First-principles data

[r²SCAN, intrinsic part, bands filled at 300 K] Bi₃OTe₃ (P6₃/m): collinear spin Hall conductivity from r2SCAN with spins parallel to the spin current = 164 ħ/e S/cm, spin Hall conductivity (r2SCAN) = 186 ħ/e S/cm
[r²SCAN, intrinsic part, bands filled at 300 K] Ir₂LaZn₂ (P4/mmm): collinear spin Hall conductivity from r2SCAN with spins parallel to the spin current = 358 ħ/e S/cm, spin Hall conductivity (r2SCAN) = 632 ħ/e S/cm
[r²SCAN, intrinsic part, bands filled at 300 K] YTeSe (Cmcm) (remark: two meshes differ by 40): collinear spin Hall conductivity from r2SCAN with spins parallel to the spin current = 40 ħ/e S/cm
[r²SCAN, intrinsic part, bands filled at 300 K] kotulskite (palladium monotelluride) (P6₃/mmc): collinear spin Hall conductivity from r2SCAN with spins parallel to the spin current = 52 ħ/e S/cm, spin Hall conductivity (r2SCAN) = 52 ħ/e S/cm
[r²SCAN, intrinsic part, bands filled at 300 K] Bi₄Cs₃ (Immm): collinear spin Hall conductivity from r2SCAN with spins parallel to the spin current = 97 ħ/e S/cm, spin Hall conductivity (r2SCAN) = 171 ħ/e S/cm
[r²SCAN, intrinsic part, bands filled at 300 K] OsPt₄ (R3̄m): collinear spin Hall conductivity from r2SCAN with spins parallel to the spin current = 333 ħ/e S/cm, spin Hall conductivity (r2SCAN) = 1254 ħ/e S/cm
[r²SCAN, intrinsic part, bands filled at 300 K] A15 Nb₃Te: collinear spin Hall conductivity from r2SCAN with spins parallel to the spin current = 0 ħ/e S/cm, spin Hall conductivity (r2SCAN) = -258 ħ/e S/cm
[r²SCAN, intrinsic part, bands filled at 300 K] PdSrTl₂ (Cmcm): collinear spin Hall conductivity from r2SCAN with spins parallel to the spin current = 193 ħ/e S/cm, spin Hall conductivity (r2SCAN) = 374 ħ/e S/cm
[r²SCAN, intrinsic part, bands filled at 300 K] AgSnTe₂ (P4/mmm): collinear spin Hall conductivity from r2SCAN with spins parallel to the spin current = 118 ħ/e S/cm, spin Hall conductivity (r2SCAN) = -12 ħ/e S/cm
[r²SCAN, intrinsic part, bands filled at 300 K] N₄YZr₃ (Pm3̄m): collinear spin Hall conductivity from r2SCAN with spins parallel to the spin current = 0 ħ/e S/cm, spin Hall conductivity (r2SCAN) = -32 ħ/e S/cm